First-principles data

Q: What does r²SCAN give for Y2GeO2 [I4/mmm]?
A: The G is 31 GPa and the Young modulus is 82 GPa.